Calculated properties

breakdown of CHCHCC already adsorbed on Al/Rh-terminated RhAl(110) into C₂H₂* and C2*; rev-vdW-DF2 (remark: not checked against measurements); reaction energy with each species adsorbed separately -0.02 eV
Sn-doped monoclinic ZrO₂ (P21/c) with 12.5% of cation sites substituted, fully relaxed, single Zr₂₈Sn₄O₆₄ SQS; LDA (remark: not checked against measurements); relative energy with respect to the ferroelectric Pca2_1 phase -28.8 meV per formula unit
monolayer SnTe (SnS type), biaxial strain: +2%, starting geometry for relaxation: polar; GGA-PBEsol (remark: not checked against measurements); σ_2D along the armchair direction (tensile > 0) 1.09 N/m; in-plane 2D stress along zigzag (negative if compressive) 1.26 N/m
Ga₂O₃ with an amorphous structure, O atom (bonded to 3 Ga; 3.63 Å from the defect) at interstitial H (charge +1; as a hydroxyl; nearest metals Ga at 2.3 Å, Ga at 2.4 Å, Ga at 2.4 Å, Ga at 2.8 Å and Ga at 3.0 Å); r²SCAN (remark: such values missed their lab check; a learned potential made the glass); nuclear quadrupole coupling constant C_Q of ¹⁷O -5.74 MHz; EFG asymmetry parameter η 0.58
subsurface C interstitial at the Mo(321) stepped surface, C coverage of 1.8 atoms/nm², most favorable site 2.15 to 4.3 Å beneath the surface; rev-vdW-DF2; lowest of the three vibrational frequencies of C (host atoms fixed) 510 cm⁻¹; second lowest of the three C normal-mode frequencies in a rigid host 516 cm⁻¹; highest of the three vibrational frequencies of C (host atoms fixed) 874 cm⁻¹
orthorhombic Sc₂Pt [Pnma], crystal structure from r2SCAN, cell edges b, a, c in order of increasing length; r²SCAN + Boltzmann transport with a constant mean free path (remark: this method missed its lab check; the bands' parts of the mean Hall coefficient nearly cancel, so unequal scattering could change even its sign; so anisotropic that a polycrystal's value can lie far from the mean); weak-field ordinary Hall coefficient at 295 K with the magnetic field along the a axis -2.33 ×10⁻¹⁰ m³/C; ordinary Hall coefficient R0 at 295 K in a weak field parallel to b (negative for electron-like carriers) 0.774 ×10⁻¹⁰ m³/C; ordinary part of the weak-field Hall coefficient at 295 K for H//c (RH < 0 if electron-like) 2.94 ×10⁻¹⁰ m³/C; ordinary ⟨RH⟩ (295 K, B → 0, orientation average) 0.458 ×10⁻¹⁰ m³/C
Ta + Cl⁻ dissociation channel of gas-phase TaCl⁻; ωB97M-V//ωB97X-D3(BJ) (remark: not checked against measurements; an atom's spin-orbit lowering may be too small); fragmentation energy at 0 K 1.82 eV
Al₀.₇₅Sc₀.₂₅N (wurtzite), Ge content 12.5% of cation sites, compensating cation vacancies 4.17% of cation sites, zero external stress, single Al₂₈Sc₁₂Ge₆N₄₈ SQS cell, concerted ferroelectric switching via layered hexagonal geometry; r²SCAN (remark: not checked against measurements); switching barrier Eb 164.8 meV per formula unit; energy difference between the reversed and initial states at fixed dopant positions 8.5 meV per formula unit; Ps = ΔP/2 along the c axis 113.2 μC cm⁻²
a-InGaZnO (In:Ga:Zn = 5:1:6), O atom (of a hydroxyl; neighbours Zn at 2.04 Å (which has 5 O), Zn at 2.09 Å (4 O), In at 2.22 Å (6 O); H at 1.011 Å; 1.01 Å from the defect) at an O vacancy holding two H (charge +2; as one H on metal and a hydroxyl; the missing O was bonded to 2 In and 1 Ga; nearest metals Ga at 1.7 Å, In at 2.1 Å, Zn at 3.2 Å, In at 3.3 Å and Zn at 3.4 Å); r²SCAN (remark: such values missed their lab check; a learned potential made the glass); nuclear quadrupole coupling constant C_Q of ¹⁷O -3.37 MHz; EFG asymmetry parameter η 0.62
gas-phase dissociation tBuSH → CH3C(CH2)(CH3)SH + H, parent molecule: tert-butanethiol; CCSD(T)//ωB97X-D3(BJ) (remark: not checked against measurements); dissociation energy at 0 K 4.28 eV
bare Ru(0001), reaction MoO2Cl2 → MoO2Cl2* (between the inhibitors) at a full inhibitor layer of bis(dimethylamino)dimethylsilane (bound by SiMe2(NMe2)2 → SiC6H17N2* + ½ H2; 1.9 per nm²), 1.57 nm² cell; rev-vdW-DF2//r²SCAN+rVV10 (remark: not checked against measurements; the inhibitors move aside, over an unknown barrier); reaction energy to the adsorbed products, relative to the separated reactants -2.30 eV
the gas-phase reaction SiCl3(NHtBu) → SiCl3 + NHtBu; a collision-limit estimate on ωB97M-V//PBE0-D3(BJ) (remark: not checked against measurements); log10(k∞,max/s⁻¹) at 200 °C -28.8; log10(k∞,max/s⁻¹) at 300 °C -20.3; log10(k∞,max/s⁻¹) at 400 °C -14.3
gaseous GeH3I, name: iodogermane; binary-encounter-Bethe (BEB) theory on Hartree-Fock orbitals with an ωB97M-V threshold (remark: not checked against measurements); electron-impact ionisation rate coefficient for Maxwellian electrons at kT = 2 eV 5.6e-16 m³/s; electron-impact ionisation rate coefficient for Maxwellian electrons at kT = 3 eV 3.9e-15 m³/s; electron-impact ionisation rate coefficient for Maxwellian electrons at kT = 5 eV 2.1e-14 m³/s; electron-impact ionisation rate coefficient for Maxwellian electrons at kT = 10 eV 9.2e-14 m³/s
amorphous HfO₂ film on a monolayer of WSe₂, O atom (bonded to 1 H at 0.96 Å and 2 Hf at 2.15 to 2.18 Å; 1.5 Å into the amorphous HfO2 from the interface) in a stack; r²SCAN ΔSCF on HSE06+D3(BJ) geometries (remark: atoms' shifts narrowly missed their lab check; one small model of the interface); O 1s core-level shift with respect to the mean binding energy in the a-HfO₂ interior 1.50 eV
Mo(NH₂)(OH)* rearrangement to Mo(H₂O)(NH)* over Mo/N-terminated β-Mo₂N(001); harmonic transition-state theory on rev-vdW-DF2 (remark: this method missed its lab check on barriers; the program warned about an electronic state); log10(k1/s⁻¹), forward step, T = 200 °C -6.8; log10(k1/s⁻¹), forward step, T = 300 °C -3.2; log10(k1/s⁻¹), forward step, T = 400 °C -0.7
amorphous In-Zn mixed oxide with a molar In-to-Zn ratio of 1:1, O atom (bonded to 3 In and 1 Zn; to 2 In and 1 Zn without the defect; 2.98 Å from the defect) at interstitial H (charge +1; as a hydroxyl; nearest metals In at 2.6 Å, In at 2.6 Å, In at 2.7 Å, In at 2.8 Å and In at 2.8 Å); r²SCAN (remark: not checked against measurements; a learned potential made the glass; includes a lasting rearrangement of the glass; without the cell's charged background, about 0.2 eV higher per unit of positive charge; with the core hole its sign may differ); initial-state chemical shift of the O 1s binding energy from its mean in the defect-free film 0.29 eV; initial-state ΔBE(O 1s) vs. the same atom without the defect -0.02 eV
P_Si in ZrSi₂(021) (Si-terminated, top-plane site), axes c < a < b; r²SCAN+rVV10 on rescaled rev-vdW-DF2 geometries (remark: the same calculation in rev-vdW-DF2 missed its lab check on pure metals); substitution energy E_sub with PH₃ gas minus 3/2 H₂ as the P reservoir and solid Si as the Si reservoir -1.48 eV; energy of segregation from the corresponding site 5.6 Å deep to this site (negative if favorable) -0.92 eV
Ta(NH)Cl₅(ads) → Ta(NH)Cl₄(ads) + Cl(ads) on ε-TaN(101̄1) (N termination); RPBE//rev-vdW-DF2; activation barrier relative to the adsorbed reactant 0.00 eV
single N-for-Mo substitution 5.0 Å under the terminating Si plane of tetragonal MoSi₂(112), N displaced from the lattice site after relaxation; rev-vdW-DF2; vertical offset of N above the highest atoms of the clean substrate -4.53 Å; distance of N from the ideal lattice position 1.26 Å; shortest N–Si distance 1.76 Å; Bader net atomic charge Q(N) -2.30 e; greatest distance moved by a host atom 0.59 Å
an O vacancy in amorphous InGaZnO4, Fermi level at the conduction band minimum, against ½O2; DD-PBE0 (remark: a learned potential made the glass; not checked against measurements); standard deviation of the formation energy over sites, charge state +2 0.60 eV
cubic copper [Fm3̄m], randomly placed interstitial H atoms, c = 2.9/100 per lattice site; GGA-PBEsol; ρ 9.28 g/cm3; volume change relative to the perfect crystal with the same number of lattice sites (uncertainty at least 0.5 percentage points) 1.0 %
amorphous-phase Hf₂Si₂O₅N₂, reaction Si-N + H2O → Si-OH + H-N of one molecule with one Si-N bond, typical-bond average, N = 3; rev-vdW-DF2 on r²SCAN+rVV10 geometries (remark: the same calculation in r2SCAN+rVV10 missed its lab check on reaction energies; a learned potential made the glass; the search is unsure in glasses with a metal; many such bonds gave no path; at some sites the attacked bond doesn't fully break); ΔE_rxn (vs. free molecule + empty glass, negative = favourable) 0.44 eV
a-InGaZnO (In:Ga:Zn = 2:2:1), O atom (bonded to 3 Ga at 1.84 to 1.98 Å), melt-quench model no. 7, without defects; r²SCAN with semicore states (remark: such values missed their lab check; a learned potential made the glass); nuclear quadrupole coupling constant C_Q of ¹⁷O 4.76 MHz
Ag3 cluster on Ag(111), lowest-energy geometry found, no chemical reaction with the support; r²SCAN+rVV10 (remark: this method missed its lab check); energy gain per atom on clustering of isolated adatoms (positive if clustering is favorable) 0.16 eV; detachment energy of one atom to an isolated adatom 0.33 eV; per-atom energy with the bulk metal as zero 0.62 eV; per-atom atomisation energy of the adsorbed cluster into gas-phase atoms, leaving the clean slab 2.55 eV